First-principles data

bcc Sb was studied in Meep, on r²SCAN+rVV10, where its wire-grid polarizer extinction ratio at 193 nm equals 7.3 dB and its wire-grid transmittance T at λ = 193 nm equals 28 %.
IrSbSe₄ in P2₁/c was studied in Meep, on r²SCAN+rVV10 with the gap of HSE06, where its wire-grid polarizer extinction ratio at 193 nm equals 16.6 dB and its wire-grid transmittance T at λ = 193 nm equals 28 %.
Within Meep, on r²SCAN+U with the gap of HSE06, Al4V2O9 in P-3c1 is found to have a wire-grid polarizer extinction ratio at 193 nm of 6.0 dB and a wire-grid transmittance T at λ = 193 nm of 68 %.
Within Meep, on r²SCAN+U with the gap of HSE06, Gd₂MoO₆ in C2/c is found to have a wire-grid polarizer extinction ratio at 193 nm of 24.7 dB and a wire-grid transmittance T at λ = 193 nm of 32 %.
SrCaSi in Pnma was studied in Meep, on r²SCAN with the gap of HSE06, where its wire-grid polarizer extinction ratio at 193 nm equals 10.3 dB and its wire-grid transmittance T at λ = 193 nm equals 23 %.
La₂Sn₃Bi₃ in Pmmm was studied in Meep, on r²SCAN+rVV10, where its wire-grid polarizer extinction ratio at 193 nm equals 10.4 dB and its wire-grid transmittance T at λ = 193 nm equals 29 %.
Within Meep, on r²SCAN+rVV10, GaSn₂Bi in Fm-3m is found to have a wire-grid polarizer extinction ratio at 193 nm of 3.4 dB and a wire-grid transmittance T at λ = 193 nm of 28 %.
Mg₃Al₄O₉ in Cmm2 was studied in Meep, on r²SCAN with the gap of HSE06, where its wire-grid polarizer extinction ratio at 193 nm equals 3.1 dB and its wire-grid transmittance T at λ = 193 nm equals 79 %.
Na₂Er₂B₂TeO₁₀ in P2₁/c (gap: G0W0, wavelength: 193, period: 100, width: 30, height: 150) was studied in Meep, on r²SCAN with the gap of G0W0@r²SCAN, where its wire-grid polarizer extinction ratio at 193 nm equals 0.0 dB and its wire-grid transmittance T at λ = 193 nm equals 96 %.
Within Meep, on r²SCAN+rVV10, Pr₃BiTe₂ in Cmmm is found to have a wire-grid polarizer extinction ratio at 193 nm of 20.4 dB and a wire-grid transmittance T at λ = 193 nm of 30 %.
Within Meep, on r²SCAN+U with the gap of HSE06, Gd₃CuO₆ in P-1 is found to have a wire-grid polarizer extinction ratio at 193 nm of 14.2 dB and a wire-grid transmittance T at λ = 193 nm of 46 %.
Within Meep, on r²SCAN, KBa₁₂Ag₅ in Immm is found to have a wire-grid polarizer extinction ratio at 193 nm of -2.1 dB and a wire-grid transmittance T at λ = 193 nm of 10 %.
Within Meep, on r²SCAN, NaMn₂Ge₂ in I4/mmm is found to have a wire-grid polarizer extinction ratio at 193 nm of 17.8 dB and a wire-grid transmittance T at λ = 193 nm of 28 %.
Within Meep, on r²SCAN, AcMg₄Tl₂ in P4₂/mnm is found to have a wire-grid polarizer extinction ratio at 193 nm of 2.0 dB and a wire-grid transmittance T at λ = 193 nm of 24 %.
Within Meep, on r²SCAN+rVV10, Mg₇Sn₄ in Immm is found to have a wire-grid polarizer extinction ratio at 193 nm of 2.6 dB and a wire-grid transmittance T at λ = 193 nm of 28 %.
Within Meep, on r²SCAN, 3R-CaGe₂ is found to have a wire-grid polarizer extinction ratio at 193 nm of 11.6 dB and a wire-grid transmittance T at λ = 193 nm of 27 %.